Simulation summary

Calculations on CdZn3O4 (P-4m2) with BLYP yield an elastic Debye temperature θ_D of 321.5 K.